DFT results

- cubic RhMgSb [F4̄3m, cubic]: DFT (PBEsol) incompressibility 107 GPa
- AuCu2Zn [P4/mmm]: DFT (PBEsol) incompressibility 156 GPa
- monoclinic In₄TeSe₂S [Cm, monoclinic]: PET-MAD-S 1.6+D3(BJ) (machine-learned potential) incompressibility 28 GPa
- Mo5Ge2Si3 [P4/mmm]: PET-OMAD-S (machine-learned potential) incompressibility 207 GPa
- trigonal WTaCSe₂ [P3m1, trigonal]: rev-vdW-DF2 incompressibility 68 GPa
- orthorhombic GaAu₂Pd [Fmmm, orthorhombic]: DFT (PBEsol) incompressibility 159 GPa
- orthorhombic ZnBeS₂ [Pmc2₁, orthorhombic]: PET-OMat-S+D3(BJ) (machine-learned potential) incompressibility 86 GPa
- Li6InSn [P-6m2]: DFT (PBEsol) incompressibility 26 GPa